V_O near the SiO2/Si3N4 interface, interface 2, depth 0.2 Å into a-SiO2, 2 silicon neighbors by DFT-HSE06 (remark: one site in one model; one charge is only metastable; the defect moves or rebonds away from this site; this method missed its lab check) -> (+1/0) charge transition level above the a-Si3N4 VBM -0.11 eV, energy from the +1/0 transition level up to the amorphous Si3N4 CBM 4.55 eV, (+1/0) charge transition level above the a-SiO2 VBM 2.22 eV, energy from the +1/0 transition level up to the amorphous SiO2 CBM 5.25 eV